crystal, space group, case, method, remark, result, experiment
ordered GaSb0.125As0.875, F-43m, at T = 600 K, r2SCAN, -, cubic anharmonic force as a percentage of the harmonic force at classical thermal displacements 22; percent 4-phonon contribution to τ⁻¹ of heat-carrying phonons 17, -
Be1 S4 Zn3, P-43m, -, r2SCAN, signs depend on the cell's orientation, second-order nonlinear coefficient d14 6.96 pm/V, -
Mn5Co, Cmmm, -, r2SCAN, -, Mn phonon band center 175 1/cm; Co phonon band center 185 1/cm, -
Al2 As2 Ca1 O7, R32, electron carriers, r2SCAN + spin-orbit coupling, -, max. power factor/τ (T = 300 K) 15 ×10¹⁰ W/(m K² s); max. power factor/τ (T = 600 K) 28 ×10¹⁰ W/(m K² s); max. power factor/τ (T = 900 K) 35 ×10¹⁰ W/(m K² s), -
cubic strontium fluoride, Fm-3m, -, r2SCAN, -, average static dielectric constant 6.5; average polar phonon energy 48 meV; mean energy of the phonon modes ⟨Eph⟩ 27 meV, "static permittivity = 6.45 (single crystal, 300 K, at 8.5 GHz)"
LiCrCl4, Imma, at 300 K, r2SCAN+U, -, phonon frequency below which 50% of the heat is carried 57 1/cm; phonon frequency below which 90% of the heat is carried 161 1/cm, -
O4 Sn3 Sr1, P-62c, -, r2SCAN, has imaginary modes, most negative vibrational frequency of the lattice -97 1/cm; maximum phonon frequency 651 1/cm, -
Cu2 S2 Si1 Te2 Zn1, C2, -, r2SCAN, -, hull distance 54 meV atom⁻¹; energy of cohesion 3.46 eV per atom; crystallographic density Dx 5.12 g cm⁻³; formation energy with SOC -0.405 eV per atom, -
Ca2 Mg1 N2, P21/c, -, r2SCAN, -, "root-mean-square displacement of calcium atoms along a at 298 K 0.089 angstrom; Ca rms displacement from equilibrium along b, ⟨u_b²⟩^(1/2), at 298 K 0.083 angstrom; rms vibrational amplitude of calcium in the c direction at 298 K 0.088 angstrom; root-mean-square displacement of magnesium atoms along a at 298 K 0.085 angstrom; Mg rms displacement from equilibrium along b, ⟨u_b²⟩^(1/2), at 298 K 0.084 angstrom; rms vibrational amplitude of magnesium in the c direction at 298 K 0.082 angstrom", -
spinel cobalt rhodite, -, -, r2SCAN+U, -, maximum phonon frequency 624 1/cm; DOS-weighted average phonon frequency ωav 386 1/cm; first-moment Debye temperature 740 K; largest phonon band gap 54 1/cm; phonon zero-point energy EZP 71.7 meV atom⁻¹; specific heat cv at 298 K 0.392 J g⁻¹ K⁻¹, -
As2 Cu1 O7 Sc1, C2, -, r2SCAN, signs depend on the cell's orientation, piezoelectric coefficient e34 0.86 C/m²; piezoelectric coefficient e36 0.66 C/m², -
Cs3ZnH5, I4/mcm, holes, HSE06 + spin-orbit coupling, -, "S (900 K, doping 1e+18 cm⁻³) 609 uV/K; S (900 K, doping 1e+19 cm⁻³) 412 uV/K; S (900 K, doping 1e+20 cm⁻³) 222 uV/K; S (900 K, doping 1e+21 cm⁻³) 76 uV/K", -
ZnCrF6, R-3, -, r2SCAN+U, -, maximum phonon frequency 717 1/cm; highest LO phonon frequency at Γ 702 1/cm; DOS-weighted average phonon frequency ωav 299 1/cm; first-moment Debye temperature 575 K; largest phonon band gap 9 1/cm; phonon zero-point energy EZP 55.7 meV atom⁻¹, -
As4 Ga4 Hg1 Se1, R3m, electron carriers, HSE06 + spin-orbit coupling, -, (S²σ/τ)_max at T = 600 K subject to abs(S) ≥ 100 μV/K 2.5 ×10¹⁰ W/(m K² s), -
Cr3 O9 Sr4, P1, -, r2SCAN+U, without LO-TO splitting, top zone-centre optical mode 687 1/cm, -
Ba1 Cu1 Gd1 Se3, Cmcm, at T = 300 K, r2SCAN+rVV10, -, 50% thermal conductivity accumulation frequency at 100 nm grain size 47 1/cm; 90% thermal conductivity accumulation frequency at 100 nm grain size 114 1/cm, -
Cu1 Nb1 O3, P21/c, hole transport, r2SCAN + spin-orbit coupling, "The undoped crystal's own electrons and holes change the coefficient by 10 μV/K or more up to 10¹⁸ per cm³ at 600 K and up to 10²⁰ at 900 K, and the second set's often at heavier doping and lower temperature too. Those values, of which some even have their sign reversed, hang on the gap, and on giving electrons and holes the same relaxation time. r2SCAN usually makes a gap too narrow. HSE06 gives these bands a gap of 1.80 eV", "S (900 K, doping 1e+18 cm⁻³) -410 uV/K; S (900 K, doping 1e+19 cm⁻³) -126 uV/K; S (900 K, doping 1e+20 cm⁻³) 412 uV/K; S (900 K, doping 1e+21 cm⁻³) 242 uV/K", -
ordered Mg0.5Cd0.5SnP2, I-4, at T = 300 K, r2SCAN+rVV10, -, cubic anharmonic force as a percentage of the harmonic force at classical thermal displacements 17; percent 4-phonon contribution to τ⁻¹ of heat-carrying phonons 15; 100 × κC/(κP + κC) 0.00, -
Cr5 Cs1 Se8, C2/m, -, r2SCAN, -, per-axis rms displacement of Cs atoms from equilibrium at 0 K 0.049 angstrom; per-axis rms displacement of Cr atoms from equilibrium at 0 K 0.043 angstrom; per-axis rms displacement of Se atoms from equilibrium at 0 K 0.041 angstrom, -
Ca1 Cs4 F12 Mg3, R-3m, at T = 300 K, r2SCAN, -, lattice thermal conductivity along the a axis within a single 100 nm grain 1.3 W/m·K; b-axis κph within one 100 nm crystallite 1.3 W/m·K; grain-interior phonon thermal conductivity parallel to c at 100 nm grain size 1.9 W/m·K, -
As1 Mn1 Rh1, P-62m, -, PBEsol, -, electron-phonon resistivity at 300 K 160 μΩ-cm, -
Li14 O14 Pb3 Rb2, Immm, -, r2SCAN, -, vibrational free energy at 50 K 67 meV atom⁻¹; vibrational free energy at 100 K 66 meV atom⁻¹; vibrational free energy at 200 K 57 meV atom⁻¹; vibrational free energy at 298 K 41 meV atom⁻¹; vibrational free energy at 600 K -42 meV atom⁻¹; vibrational free energy at 1000 K -209 meV atom⁻¹, -
cesium hexachlorocerate(IV), P-3m1, -, r2SCAN+rVV10, -, frequency-pressure slope of the highest phonon mode 9.4 cm-1/GPa; mode Grüneisen parameter γ of the highest optical phonon 0.58; minimum Grüneisen coefficient of vibrational modes with wavenumbers of at least 50 cm-1 0.4; B0 18 GPa, -
Ba(H2PO2)2, Ccce, electrons, r2SCAN + spin-orbit coupling, -, "S (300 K, doping 1e+18 cm⁻³) -460 uV/K; S (300 K, doping 1e+19 cm⁻³) -266 uV/K; S (300 K, doping 1e+20 cm⁻³) -103 uV/K; S (300 K, doping 1e+21 cm⁻³) -31 uV/K", -